Computed values

TASK predicts that Ga_Si near the interface of the Si3N4-capped polar faces of GaN (0.8 Å into the amorphous Si3N4 from interface 2, the N face, (000-1), of GaN against Si3N4, at a site bonded to 4 N) (remark: one site in one model; shallow levels aren't counted) has a charge state with minimum formation energy at the GaN VBM of 0.00 e and a thermodynamically stable charge state at EF = E_CBM in GaN of -1 e.